First-principles data

Crystal & Symmetry & Functional & E$_{f}$ [eV per atom] \\
\hline
ScRhCuAl & F-43m & r²SCAN & -0.71 \\
TiZn$_{2}$Al$_{5}$ & C2/m & r²SCAN & -0.16 \\
V(SO$_{4}$)F & P$\bar{1}$ & r²SCAN+U & -2.12 \\
BiCd2ZrO6 & R3 & r²SCAN & -1.89 \\
NbMnNi$_{14}$ & P4/mmm & r²SCAN & -0.08 \\
DyPo & Fm-3m & r²SCAN+rVV10 & -1.12 \\
Ce$_{3}$NdSm$_{4}$N$_{8}$ & R$\bar{3}$m & r²SCAN & -1.72 \\
CsLiPaTe$_{3}$ & P2$_{1}$/m & r²SCAN+rVV10 & -1.22 \\
VFeNi$_{14}$ & P4/mmm & r²SCAN & -0.06 \\
CsIrF6 & P-1 & r²SCAN & -2.16 \\
Tl8SeI3Cl3 & R-3m & r²SCAN+rVV10 & -0.80 \\
Ta$_{2}$FeRh$_{9}$ & P4/mmm & r²SCAN & -0.46 \\